Task: estimate the LDA result for Ta2WMoS8 [Cm] (remark: doubtful: it includes the strain energy of another functional's geometry).
Answer: E_mix (ref. W₃MoS₈ and Ta₃MoS₈, both Cm) 2.182 meV/atom